Simulation summary

* rhombohedral NiLa2Si in R3m: r²SCAN formation energy from the elements -0.5 eV atom⁻¹
* Pb3SnS2Se2 in Cmmm, at 6 GPa: HISS+SOC cell volume per atom 25 A^3/atom
* Ag2Al2SeS3 in C2: HISS calculated smallest direct gap 3.523 eV
* monoclinic Co2MgSr3O6 in C2: r²SCAN (remark: not the ground state) cell volume per atom 15 A^3/atom
* orthorhombic RuNbZr2N4 in Pmm2: PBEsol+DMFT calculated band-gap energy 0.0 eV
* monoclinic Au2LiNaF8 in C2/m, (001) in-plane biaxial strain of +3.6%, no out-of-plane cell relaxation: HSE calculated smallest direct gap 4.592 eV, elastic strain energy 7.877 meV/atom, direction-averaged in-plane stress σip (positive for tension) 2.127 GPa
* orthorhombic ordered Ta0.5Nb0.5B2 in Pmmm, m/n superlattice, m = 1, n = 1: r²SCAN DOS near EF (about ±0.4 eV) 0.319 states/eV per atom, direction-averaged Drude plasma frequency 8.637 eV, ρ0λ averaged over transport directions 6.162 10⁻¹⁶ Ω m²
* PbSi4C2Ge3 in Imm2: HSE lowest ω_opt(Γ) (< 0 if imaginary) 54.02 cm-1